MS-B86bl predicts that hexagonal Ge$_2$Hf$_3$Ni$_3$Si (space group P$\bar{6}$2m) ((10$\bar{1}$0)-plane biaxial strain: +3.6%, cell clamped out of plane) has an average DOS within approximately ±0.2 eV of the Fermi level of 0.490 states/eV per atom.

r²SCAN predicts that tetragonal GaLaO (space group P4/nmm) has an average DOS within approximately ±0.2 eV of the Fermi level of 0.510 states/eV per atom.